SrRhGe₃ (strontium rhodium germanide) (No. 107) (at 600 kelvin) was studied in r2SCAN, where its cubic forces at classical thermal displacements percent of harmonic equals 28, its four phonon percent of heat carrying phonons scattering equals 14 and its tunnelling percent of conductivity equals 10. Within r2SCAN, MnGa2SeS3 (P1) (at 300 K) is found to have a cubic forces at classical thermal displacements percent of harmonic of 19, a four phonon percent of heat carrying phonons scattering of 8 and a tunnelling percent of conductivity of 1. Within r2SCAN, MgGaAlO₄ (magnesium gallium aluminum oxide) (No. 91) (at 600 kelvin) is found to have a cubic forces at classical thermal displacements percent of harmonic of 20, a four phonon percent of heat carrying phonons scattering of 4 and a tunnelling percent of conductivity of 9. CsDyS₂ (cesium dysprosium sulfide) (No. 194) (at 600 kelvin) was studied in r2SCAN+rVV10, where its cubic forces at classical thermal displacements percent of harmonic equals 27, its four phonon percent of heat carrying phonons scattering equals 17 and its tunnelling percent of conductivity equals 6. As₄CdGe₂Mg (No. 82) (at 600 kelvin) was studied in r2SCAN+rVV10, where its cubic forces at classical thermal displacements percent of harmonic equals 25, its four phonon percent of heat carrying phonons scattering equals 20 and its tunnelling percent of conductivity equals 3. CsNi₂F₆ (cesium nickel fluoride) (No. 227) (at 300 kelvin) was studied in r2SCAN+U, where its cubic forces at classical thermal displacements percent of harmonic equals 24, its four phonon percent of heat carrying phonons scattering equals 16 and its tunnelling percent of conductivity equals 36. Within r2SCAN+U, AsBiMnO₅ (No. 2) (at 600 kelvin) is found to have a cubic forces at classical thermal displacements percent of harmonic of 22, a four phonon percent of heat carrying phonons scattering of 13 and a tunnelling percent of conductivity of 25. As₄GeSi₂ (No. 121) (at 300 kelvin) was studied in r2SCAN, where its cubic forces at classical thermal displacements percent of harmonic equals 15, its four phonon percent of heat carrying phonons scattering equals 6 and its tunnelling percent of conductivity equals 0.00. Within r2SCAN, full-Heusler AlCo₂Fe (at 300 kelvin) is found to have a cubic forces at classical thermal displacements percent of harmonic of 12, a four phonon percent of heat carrying phonons scattering of 9 and a tunnelling percent of conductivity of 1. γ-silicon nitride (at 600 kelvin) was studied in r2SCAN, where its cubic forces at classical thermal displacements percent of harmonic equals 13, its four phonon percent of heat carrying phonons scattering equals 4 and its tunnelling percent of conductivity equals 3. Within r2SCAN+U, CoMn2TiO6 (R3) (at 600 K) is found to have a cubic forces at classical thermal displacements percent of harmonic of 22, a four phonon percent of heat carrying phonons scattering of 10 and a tunnelling percent of conductivity of 16. Zn3In2Te6 (R3) (at 300 K) was studied in r2SCAN+rVV10, where its cubic forces at classical thermal displacements percent of harmonic equals 20, its four phonon percent of heat carrying phonons scattering equals 10 and its tunnelling percent of conductivity equals 2. BaGd₂S₄ (barium gadolinium sulfide) (No. 62) (at 600 kelvin) was studied in r2SCAN+rVV10, where its cubic forces at classical thermal displacements percent of harmonic equals 25, its four phonon percent of heat carrying phonons scattering equals 8 and its tunnelling percent of conductivity equals 13. Within r2SCAN, Al2CTe (I-42d) (at 300 K) is found to have a cubic forces at classical thermal displacements percent of harmonic of 15, a four phonon percent of heat carrying phonons scattering of 3 and a tunnelling percent of conductivity of 1. Within r2SCAN+rVV10, AlSbO3 (R-3) (at 300 K) is found to have a cubic forces at classical thermal displacements percent of harmonic of 14, a four phonon percent of heat carrying phonons scattering of 2 and a tunnelling percent of conductivity of 1. Within r2SCAN, strontium gallium tantalate (No. 12) (at 300 kelvin) is found to have a cubic forces at classical thermal displacements percent of harmonic of 14, a four phonon percent of heat carrying phonons scattering of 16 and a tunnelling percent of conductivity of 12.